Simulation summary

DFT-r2SCAN predicts that Tc substituting for Ti in rutile titanium dioxide (P42/mnm, #136) (M_tot = 0 μ_B at q = +3, M_tot = 1 μ_B at q = +2) (remark: depends on the cell's size; such energies were too low in their lab check) has a vertical optical emission energy, conduction band to defect, charge +3 before capture of 0.77 eV.
DD-r2SCAN gives an oxygen divacancy in alpha-quartz silica (M_tot = 0 μ_B at q = +2, M_tot = 1 μ_B at q = +1) (remark: one charge is never the lowest (negative U); an unsure charge correction; such values missed their lab check) a vertical optical emission energy, conduction band to defect, charge +2 before capture of 3.54 eV, a vertical defect-to-conduction-band transition energy, initial charge +1 of 7.09 eV, a vertical emission energy for radiative capture of a hole by the defect in charge state +1 of 3.49 eV and a Franck-Condon photoionization energy for hole release from charge +2 of 7.04 eV.
HISS gives substitutional Ir in c-silicon (M_tot = 1 μ_B at q = 0, M_tot = 0 μ_B at q = -1) (remark: such values missed their lab check) a vertical optical emission energy, conduction band to defect, charge 0 before capture of 0.12 eV, a vertical defect-to-conduction-band transition energy, initial charge -1 of 0.47 eV, a vertical emission energy for radiative capture of a hole by the defect in charge state -1 of 0.95 eV and a Franck-Condon photoionization energy for hole release from charge 0 of 1.30 eV.
DFT-HSE06 predicts that Ge on La's site in hexagonal La2O3 (P-3m1) (net spin 1 μB at charge -2 and 0 μB at charge -3) (remark: one charge is never the lowest (negative U); it has rearranged away from the named sites; the host also self-traps holes; such energies were too low in their lab check) has a vertical emission energy for radiative capture of a hole by the defect in charge state -3 of 3.27 eV and a Franck-Condon photoionization energy for hole release from charge -2 of 5.12 eV.
DD-r2SCAN gives an oxygen divacancy in monoclinic hafnium oxide (at O sites with 4 Hf neighbors (average 2.20 Å) and 3 Hf neighbors (average 2.08 Å), spin moment 1 μB in the +1 charge state and 0 μB in the 0 charge state) (remark: such values missed their lab check) a vertical optical emission energy, conduction band to defect, charge +1 before capture of 1.13 eV and a vertical defect-to-conduction-band transition energy, initial charge 0 of 2.71 eV.
DD-r2SCAN gives an oxygen divacancy in HfZrO4 (HZO) (Pc, #7) (two O sites: 2 Hf + 2 Zr at d̄ = 2.19 Å, and 2 Hf + 2 Zr at d̄ = 2.19 Å, M = 1 μB (q = -1), 0 μB (q = -2), metastable at q = -2) (remark: one charge is never the lowest (negative U); the host also self-traps holes; such values missed their lab check) a vertical emission energy for radiative capture of a hole by the defect in charge state -2 of 4.91 eV and a Franck-Condon photoionization energy for hole release from charge -1 of 6.21 eV.
HISS gives C on O's site in monoclinic ZrO2 (P21/c) (on the O site with 4 Zr neighbours at a mean 2.21 Å, net spin 1 μB at charge +1 and 0 μB at charge 0, in a metastable form at charge +1) (remark: one charge is never the lowest (negative U); the host also self-traps holes; such values missed their lab check) a vertical emission energy for radiative capture of a hole by the defect in charge state 0 of 2.29 eV and a Franck-Condon photoionization energy for hole release from charge +1 of 4.75 eV.
DFT-r2SCAN gives Re substituting for Al in corundum (alumina) (M_tot = 1 μ_B at q = +3, M_tot = 2 μ_B at q = +2) (remark: such energies were too low in their lab check) a vertical optical emission energy, conduction band to defect, charge +3 before capture of 5.50 eV and a Franck-Condon photoionization energy for hole release from charge +3 of 1.65 eV.
DD-r2SCAN gives N on O's site next to Zn on Ga's site in InGaZnO4 (P2/m) (with its cations ordered, on the O site with 2 Ga + 2 Zn neighbours at a mean 1.99 Å, net spin 2 μB at charge +2 and 1 μB at charge +1, in a metastable form at charge +2) (remark: one charge is never the lowest (negative U); such values missed their lab check) a vertical optical emission energy, conduction band to defect, charge +2 before capture of 0.82 eV, a vertical defect-to-conduction-band transition energy, initial charge +1 of 3.70 eV, a vertical emission energy for radiative capture of a hole by the defect in charge state +1 of 0.38 eV and a Franck-Condon photoionization energy for hole release from charge +2 of 3.26 eV.
DD-r2SCAN predicts that Sc on Hf's site in HfSiO4 (I41/amd) (net spin 2 μB at charge +1 and 1 μB at charge 0) (remark: the same atoms are lower as another defect; such values missed their lab check) has a vertical optical emission energy, conduction band to defect, charge +1 before capture of 6.24 eV and a Franck-Condon photoionization energy for hole release from charge +1 of 2.34 eV.
HISS predicts that Al substituting for Si next to antisite Si on the N sublattice in beta-silicon nitride (N site surrounded by 3 Si atoms averaging 1.73 Å away, m_tot(q = 0) = 0 μB, m_tot(q = -1) = 1 μB, q = -1 not in its ground-state configuration) (remark: one charge is never the lowest (negative U); the pair isn't bound at some charges; such values missed their lab check) has a vertical optical emission energy, conduction band to defect, charge 0 before capture of 0.28 eV, a vertical defect-to-conduction-band transition energy, initial charge -1 of 3.09 eV, a vertical emission energy for radiative capture of a hole by the defect in charge state -1 of 3.54 eV and a Franck-Condon photoionization energy for hole release from charge 0 of 6.35 eV.
DFT-r2SCAN predicts that Si on C's site next to a vacancy of C in 4H-SiC (P63mc) (on the hexagonal site of C and the quasi-cubic site of C, net spin 1 μB at charge +1 and 0 μB at charge 0, in a metastable form at charge +1) (remark: such energies were too low in their lab check) has a vertical optical emission energy, conduction band to defect, charge +1 before capture of 1.10 eV, a vertical defect-to-conduction-band transition energy, initial charge 0 of 2.13 eV, a vertical emission energy for radiative capture of a hole by the defect in charge state 0 of 0.48 eV and a Franck-Condon photoionization energy for hole release from charge +1 of 1.51 eV.
DFT-HSE06 predicts that S on Ge's site next to Sn on Ge's site in diamond-cubic Ge (Fd-3m) (net spin 1 μB at charge +1 and 0 μB at charge 0) (remark: it has rearranged away from the named sites; such energies were too low in their lab check) has a vertical optical emission energy, conduction band to defect, charge +1 before capture of 0.19 eV and a Franck-Condon photoionization energy for hole release from charge +1 of 0.61 eV.
DFT-HSE06 predicts that Pd substituting for In in bixbyite indium oxide (Ia-3, #206) (6-coordinate In site, mean In–O bond length 2.18 Å, spin-only moments 0 μB (charge +1) and 1 μB (charge 0)) (remark: the host also self-traps holes; such energies were too low in their lab check) has a vertical emission energy for radiative capture of a hole by the defect in charge state 0 of 1.07 eV.
DFT-HSE06 gives Be on Ga's site next to Zn on Ga's site in wurtzite GaN (P63mc) (net spin 1 μB at charge -1 and 0 μB at charge -2) (remark: the pair isn't bound at some charges; such energies were too low in their lab check) a vertical optical emission energy, conduction band to defect, charge -1 before capture of 1.40 eV, a vertical defect-to-conduction-band transition energy, initial charge -2 of 2.62 eV, a vertical emission energy for radiative capture of a hole by the defect in charge state -2 of 0.59 eV and a Franck-Condon photoionization energy for hole release from charge -1 of 1.81 eV.
HISS gives W substituting for Ga in zinc-blende gallium arsenide (M_tot = 2 μ_B at q = +1, M_tot = 1 μ_B at q = 0) (remark: the spin is unsure; such values missed their lab check) a vertical optical emission energy, conduction band to defect, charge +1 before capture of 0.57 eV, a vertical defect-to-conduction-band transition energy, initial charge 0 of 0.72 eV, a vertical emission energy for radiative capture of a hole by the defect in charge state 0 of 1.00 eV and a Franck-Condon photoionization energy for hole release from charge +1 of 1.15 eV.